DFT results

Formula; Symmetry; System; Functional; Remark; E_form [eV]
orthorhombic ordered In₀.₂₅Ga₀.₇₅Sb; Amm2; neutral Sb vacancy (next to 4 Ga), vs. pure elements, 32 atoms/cell; PBE; -; 2.77
tetragonal AgNaO; I4/mmm; neutral Li interstitial, vs. pure elements, 36 atoms/cell; PBEsol+D3; doubtful: it includes the strain energy of another functional's geometry; -1.36